[HSE06 on r2SCAN+rVV10 geometries] freestanding (001)-oriented monoclinic Hf0.5Zr0.5O2 (P21/c) thin film with a thickness of 6 cation layers, ordering: alternating Hf/Zr planes, surface substitution: O → 2 Cl, substitutions per face per cell: 1, cell area: 27 Å² (remark: not checked against measurements): surface energy γ (mean of both faces, relative to the crystal and free HCl and H2O at 0 K) = 0.69 J m⁻², E − E_ref (ref.: bulk monoclinic P21/c with isolated HCl and H2O at 0 K) = 191.5 meV per cation, bulk energy of the parent phase with respect to monoclinic P21/c bulk = 0.1 meV per cation, surface reaction energy for HCl on the bare film, per O swapped for 2 Cl with H2O eliminated (negative if downhill) = -1.410 eV, magnitude of the vacuum potential step across the slab = 0.44 eV, ionisation potential shift relative to the clean slab (measured from the bulk valence band maximum, averaged over the two faces) = 0.73 eV
[transition-state theory on HSE06-D3(BJ)//r2SCAN+rVV10 with a CCSD(T) cluster correction] α-quartz SiO2(0001) with 9.7 geminal silanols per nm², etch step (*O)2SiCl2 + HF(g) → (*O)SiCl2F + *OH (HF breaking the Si-O back bond), 1.44 nm² cell (remark: r2SCAN+rVV10 missed its lab check on barriers): base-10 logarithm of the reaction rate in s⁻¹ per unoccupied site, starting from the gaseous reactant at 1 Torr and 25 °C = -20.4, base-10 logarithm of the reaction rate in s⁻¹ per unoccupied site, starting from the gaseous reactant at 1 Torr and 250 °C = -10.6, base-10 logarithm of the reaction rate in s⁻¹ per unoccupied site, starting from the gaseous reactant at 1 Torr and 600 °C = -5.4, log10 of the forward rate constant (s⁻¹) at 25 °C, starting from the adsorbed reactant = -16.6, log10 of the forward rate constant (s⁻¹) at 250 °C, starting from the adsorbed reactant = -4.2, log10 of the forward rate constant (s⁻¹) at 600 °C, starting from the adsorbed reactant = 2.5
[ωB97X-D3(BJ)] the transition state of the gas-phase insertion SiH3N(CH3)2 + SiF2 → CH3N(CH3)SiH2SiHF2, singlet path: distance between the Si and H atoms of the bond being broken = 1.74 Å, Mayer bond order for the Si-H bond being cleaved = 0.43, length of the forming Si–Si bond = 2.40 Å, MBO of the forming Si–Si bond = 0.79, Si···H separation in the nascent bond = 1.75 Å, Mayer bond order (MBO) of the Si–H bond being formed = 0.49
[optB88-vdW//rev-vdW-DF2] the reaction Me-amd* + H2O* → HMe-amd* + OH* on Ir(111), HMe-amd: N,N'-dimethylacetamidine, Me-amd: N,N'-dimethylacetamidinate (remark: the same calculation in rev-vdW-DF2 missed its lab check; the top lies below the separated reactants or products): barrier height from the separately adsorbed reactants = 0.41 eV
[HSE06-D3(BJ)//r2SCAN+rVV10] amorphous Si2N2O (1.7 NH2/nm², 3.4 OH/nm², 3.4 NH/nm²), reaction O-H* + SiH3Cl → O-SiH3* + HCl, in-plane cell area 1.18 nm² (remark: r2SCAN+rVV10 missed its lab check on barriers; its edge-sharing tetrahedra may be unusually reactive; one patch of a glass that a learned potential made; the slab has a lower form): E_TS − E_IS, with the adsorbed state as initial state (IS) = 0.63 eV, apparent barrier (transition state vs. separated reactants) = 0.11 eV
[ωB97M-V//PBE0-D3(BJ)] gas-phase reaction SnMe3(Me-amd) → SnMe3 + Me-amd, Me-amd: N,N'-dimethylacetamidinato (remark: not checked against measurements): bond dissociation enthalpy (BDE) at 298 K = 305.2 kJ mol⁻¹, G(products) − G(reactants) at 298 K and 1 bar = 249 kJ mol⁻¹, G(products) − G(reactants) at 500 K and 1 bar = 209 kJ mol⁻¹, G(products) − G(reactants) at 700 K and 1 bar = 170 kJ mol⁻¹
[r2SCAN] amorphous phase of In-Ga-Zn-O with 1:3:6 cation stoichiometry, Zn atom (bonded to 4 O; 2.51 Å from the defect) at interstitial H (charge +1; as a hydroxyl; nearest metals Zn at 2.5 Å, Zn at 2.5 Å, In at 2.7 Å, Ga at 2.9 Å and Zn at 3.0 Å) (remark: such values missed their lab check; a learned potential made the glass; the structure isn't a minimum in HSE06): electric quadrupole interaction constant C_Q(⁶⁷Zn) = 30.6 MHz, η (EFG) = 0.62
[B3LYP-D4/C-PCM] the intermediate in the aqueous cleavage of the Si-O bond of Si(OH)3-OSiF3 (a cluster model of SiO2) by HF2⁻, 3 further explicit waters, etchant at 1 mol/L, associative path; at this point: adduct: Si–O distance to the leaving group = 1.764 Å, Si–F bond distance (new bond) = 1.735 Å, angle of the new bond relative to the bond to the leaving group = 179 degrees
[TASK] oxygen vacancy near the a-Al2O3/a-InGaZn4O7 interface, z = 1.9 Å into amorphous Al2O3, with z = 0 at interface 1 (remark: one site in one model; one charge is only metastable; a lower structure may be missing; the same calculation in HSE06 missed its lab check): E(+2/0) − E_V, with E_V of amorphous InGaZn4O7 = 3.38 eV
[RPBE at r2SCAN's lattice] monoclinic HfO2 in P21/c, Si on Hf's site next to interstitial F, charge -1, C1 symmetry, local vibrational mode: the highest of 4, shared by the defect's Si and F (remark: its lab check passed, but had no case like this): mode frequency (harmonic) = 1063 cm⁻¹
[ωB97M-V/C-PCM//B3LYP-D4 with no outer waters and a literature proton hydration energy] [TiO(C2H5NO2)(H2O)4]2+ = [Ti(C2H5NO2)(OH)3(H2O)2]+ + H+ (aqueous), ligand, in any protonation state: glycinate (remark: the same calculation in ωB97M-V/SMD missed its lab check): dissociation constant (pKa, 25 °C) = -9.6
[rev-vdW-DF2] N_Cu in Cu(110) (site depth 1.2 Å), relaxed N position: off-site (remark: metastable, as a structure with a displaced host atom lies lower): height h of N above the top atoms of the bare surface = 0.50 Å, off-centre displacement of the nitrogen atom = 1.66 Å, distance from the nitrogen atom to its nearest copper neighbor = 1.92 Å, Bader net atomic charge Q(N) = -0.99 e, largest shift in a host atom's position = 0.41 Å
[PBEsol] SiC in P63mc, 4H polytype, in uniaxial strain normal to (0001), lateral lattice held: true stress at 18% elongation = 46.4 GPa
[RPBE] MnP-type NiSi in Pnma, #62, Sn-on-Si substitution (remark: not checked against measurements): defect relaxation volume = 10.6 Å3, biaxial strain coefficient of the formation energy, (001) plane, tensile strain positive = -122 meV/%, slope of defect formation energy vs. axial tensile strain, uniaxial stress in the [100] direction = -40 meV/%
[ωB97M(2)//PBE0-D3(BJ)] gas-phase reaction V(NEtMe)4 → VH(NEtMe)3 + MeN=CHMe (remark: not checked against measurements): reaction enthalpy at 298 K = 177.9 kJ mol⁻¹
[r2SCAN on r2SCAN+rVV10 geometries] bare alpha-Al2O3 (0001), surface O atom (bonded to 3 Al, and to Mo of the adsorbate; level with the adsorbate-free surface's top heavy atom; one of 2 alike) beside reacted MoF6 (split into F4Mo (on Al and O) and 2 × F (on Al)), at a coverage of 0.73/nm² (remark: other products may be lower): Bader charge on O in the ground state = -1.46 e, O Bader charge (core-hole state, incl. hole charge) = -0.90 e, CLS_max − CLS_min for O 1s over like atoms (initial state) = 0.15 eV